Calculated properties

- Re2Ti (space group P-3m1): DFT (r2SCAN) volume per atom 14.9 Å^3/atom
- GeLa6Mg (space group Fm-3m): DFT (PBEsol) volume per atom 29.5 Å^3/atom
- GeLaNaS4 (space group P2_1): DFT (r2SCAN) volume per atom 25.9 Å^3/atom
- Cs2HfO3 (space group Cmcm): r²SCAN+rVV10 volume per atom 21.0 Å^3/atom